With HSE06 (relaxed in HSE06), we obtain for H_i in a-In-Ga-O (In:Ga = 1:1) (180-atom sample no. 7, Fermi level at the conduction band minimum, against ½H2) (remark: a learned potential made the glass; the activation energy is too high, to judge by measurements) a lowest formation energy plus long-range migration barrier (charge +1) of 0.32 eV.
With DFT-r2SCAN, we obtain for a substitutional Ni impurity at the Zr site (NiZr) in baddeleyite (zirconia) (net spin 2 μB at charge 0 and 1 μB at charge -1) (remark: the same atoms are lower as another defect; the spin is unsure; the host also self-traps holes; from an extrapolated curve; such barriers missed their lab check, and real ones can be far lower) a classical capture barrier from the configuration-coordinate curves (hole capture at charge -1) of 0.08 eV and a Marcus capture barrier (hole capture at charge -1) of 0.10 eV.
Calculations on a Mg–Sc defect pair (MgAl–ScAl) in aluminum nitride (charge 0, spin 1/2, about Cs symmetry, nucleus: Al with 4 N at 1.87 to 1.90 Å, 1.9 Å from the atom with the most spin) with PBEsol on HSE06 geometries (remark: the isotropic part lacks core polarization) yield an isotropic ²⁷Al hyperfine coupling a of -15.4 MHz and an axial ²⁷Al hyperfine coupling b (A∥ = a + 2b) of 0.46 MHz.
With DFT-r2SCAN, we obtain for an Al–N defect pair (AlZn–NSe) in zinc selenide (charge 0) a Bader charge of Zn (mean over 3 atoms 2.5 Å from the defect's centre) of 0.92 e, a Bader charge of Se (mean over 3 atoms 3.0 Å from the defect's centre) of -1.04 e, a Bader charge of Se (mean over 6 atoms 4.1 Å from the defect's centre) of -0.82 e, a Bader charge of Se (mean over 2 atoms 4.8 Å from the defect's centre) of -0.82 e and a Bader charge of Zn (mean over 2 atoms 5.1 Å from the defect's centre) of 0.82 e.
Calculations on a surface Hf atom (bonded to 5 F and O, and to Cl of the adsorbate; 1.7 Å below the adsorbate-free surface's top heavy atom) beside reacted SiCl4 (split into Cl3Si (on O) and Cl (on Hf)) on amorphous HfO2 bearing 6.7 fluorine atoms per square nanometer (coverage 0.84 per nm²) with HSE06 ΔSCF on r2SCAN+rVV10 geometries (remark: its lab check passed, but had no case like this; one small patch, and a learned potential made the glass; the surface is metastable, as it has a lower form; its calibration, in a metal, may not carry over; other products may be lower; less sure for a transition metal in a compound) yield a core-level Hf 4f7/2 binding energy (from the vacuum level of the adsorbate-free surface, calibrated to one measured line) of 23.09 eV.
Calculations on an F atom (in F3S; bonded to S; F-S 1.59 Å) of reacted SF4 (split into CH3F3S (with CH3 from the slab, with no bond to the surface) and F (on Si)) on α-cristobalite SiO2(101) with 2.4 OSiMe3 and 2.4 OH per nm² (coverage 0.61 per nm²) with r2SCAN+rVV10 (remark: one of several forms of this termination; other products may be lower) yield a height above the adsorbate-free surface's top heavy atom of 1.6 Å.
With HSE06 ΔSCF, we obtain for a Si atom (bonded to 1 H at 1.47 Å and 3 O at 1.60 to 1.64 Å; bonded to the added H; 1.3 Å into the amorphous SiO2 from the interface) at an O vacancy with added 2 H (charge 0; 0.6 Å into the amorphous HfO2 from the interface) in a stack of amorphous HfO2 on amorphous SiO2 (remark: atoms' shifts narrowly missed their lab check; one small model of the interface; includes a wider rearrangement of the stack; the frozen core made Si's shifts 12% too large in test molecules) a core-level Si 2p binding-energy shift (relative to the same atom without the defect) of 0.10 eV.
With ωB97M-V/SMD//B3LYP-D4, we obtain for TS1 for Ge-Si hydrolysis of GeH2(SiH3)-SiH3 (SiGe cluster model) in water (4 further explicit waters, in pure water, direct path with no adduct; at this point: 2 Ge-O bonds form and Ge-Si breaks) (remark: a structure keeps a stray imaginary mode) a Ge-Si Wiberg bond order (bond to the leaving group) of 0.05, an intrinsic atomic orbital charge on the central Ge of 0.61 e and an intrinsic atomic orbital charge on the leaving Si of -0.25 e.